Computed values

When interstitial H at the (211) twin boundary in C11b WSi2 (most stable interstitial site, one solute atom per 0.85 nm²) is calculated with r2SCAN meta-GGA (remark: not checked against measurements), the segregation energy from an interstitial site in bulk WSi2 (negative if bound) is -0.81 eV.

When F in an interstitial site at the commensurate WSi₂(110)/TiN(111) interface, WSi₂ in its tetragonal form and TiN with Ti termination (one solute atom per 0.71 nm², with TiN strained 1.2% and 0.4% to fit a 4:9 surface-cell match at 0.2° rotation) is calculated with DFT (PBEsol) (remark: not checked against measurements; an idealized interface, with no sites tried inside the TiN), the segregation energy from an interstitial site in bulk WSi2 (negative if bound) (most stable site) is -4.30 eV.